{"formula": "Bi at the Σ7 symmetric tilt GB with (321) boundary plane and [-111] rotation axis in fcc Au", "case": "most stable site, one solute atom per 0.95 nm²", "xc": "r2SCAN meta-GGA", "distance from the Bi solute to the nearest Au atom [Å]": 2.89, "Bader charge of the Bi solute [e]": 0.82, "site volume of the Bi solute from Voronoi tessellation [Å³]": 21.1}